First-principles data

At the DFT-r2SCAN level, hexagonal V2Ni3Be [P6_3/mmc, #194] shows a net magnetic moment of 0.65 μB per atom.
According to DFT-r2SCAN, monoclinic Tl3LuI6 [C2, #5] has a formation energy of -1.07 eV per atom.